DFT results

## amorphous InGaZnO4 of low density (4.75 g/cm³), Zn atom (bonded to 4 O at 1.97 to 2.08 Å), defect-free, quenched sample 3
r²SCAN results
remark: such values missed their lab check; a learned potential made the glass
C_Q (e²qQ/h) of ⁶⁷Zn: 11.4 MHz
asymmetry parameter of the nuclear quadrupole interaction: 0.29